unsupported 6-cation-layer (001) slab cleaved from ferroelectric o-Hf0.5Zr0.5O2 (Pca21), c polar axis, Hf and Zr ordered in alternate planes, 1×2 lateral cell, 2 pairs of OH⁻ (positive face) and H⁺ (negative face), 2 Ga at Hf sites plus 1 O vacancy per 53 Å² cell, dopants in the surface cation layer of the positive face by r2SCAN+rVV10 (remark: this method missed its lab check; the doped film is only metastable with the dopants in the middle; includes a lasting rearrangement of the host with the dopants in the middle; includes a rearrangement of a face with the dopants in the middle) → segregation energy of Ga from the film's middle, negative if favorable -0.672 eV per Ga